First-principles data

cobalt gallium germanide Co₂GaGe₂ (P3̄m1), (0001) facet, slab thickness = 9.4 Å
functional: rMS-RPBEl
WF: 4.55 eV

yttrium platinum phosphide Y₂Pt₆P (R3̄m), (101̄1) facet, slab thickness = 14.0 Å
functional: DFT (r2SCAN)
WF: 4.13 eV

potassium rhodium telluride KRhTe₂ (P3̄m1), (101̄0) facet, slab thickness = 7.1 Å
functional: r2SCAN+D3(BJ)
WF: 4.23 eV

La₂NBi, film with its surfaces parallel to the (100) planes, thickness ≈ 7 Å
functional: HISS
remark: doubtful: this k-mesh is coarse for a metal
WF: 2.89 eV

ThCr2Si2-type BaRu₂As₂(101) surface (I4/mmm), slab thickness = 7.8 Å
functional: DFT-PBEsol
WF: 4.24 eV

W-Mo compound W₅Mo (C2/m), (100) facet, slab thickness = 18.9 Å
functional: DFT-PBEsol
remark: doubtful: this method may have relaxed the cell to another structure than the given one
WF: 4.22 eV

Fe-Co-Ni compound FeCoNi₃ (I4mm), (100) facet, slab thickness = 6.1 Å
functional: DFT-PBEsol
WF: 4.53 eV

Au-Sn compound Au₂Sn₃ (R3̄c), (101̄1) facet, slab thickness = 8.8 Å
functional: r2SCAN+SOC
WF: 4.38 eV

Y-Fe-Al compound YFeAl₄ (Pmma), (001) facet, slab thickness = 20.0 Å
functional: DFT-PBEsol
WF: 3.69 eV

Ca-Y-Ru compound CaY₂Ru, film with its surfaces parallel to the (110) planes, approximately 10 Å thick, indexed in the unit cell of the ordered structure
functional: hybrid DFT (HSE06)
WF: 3.13 eV

La-Ag-In compound La₂AgIn₃ (P3m1), (112̄0) facet, slab thickness = 7.3 Å
functional: hybrid DFT (HSE06)
WF: 3.63 eV

Pt-Pd-In compound Pt₂Pd₄In (C2/m), (110) facet, slab thickness = 10.7 Å
functional: hybrid DFT (HSE06)
WF: 4.87 eV

molybdenum aluminum carbide Mo₂AlC (R3m), (112̄0) facet, slab thickness = 9.0 Å
functional: DFT (r2SCAN)
WF: 3.98 eV

Y4BiTe3 (I4/mmm), (100) surface, 15.3 Å film
functional: SOGGA
WF: 3.20 eV

NiAuSn4 (P4/mmm), (101) surface, 7.4 Å film
functional: DFT (r2SCAN)
WF: 4.27 eV

magnesium copper arsenide MgCuAs (P6₃mc), (101̄0) facet, slab thickness = 10.6 Å
functional: DFT-PBEsol
WF: 4.53 eV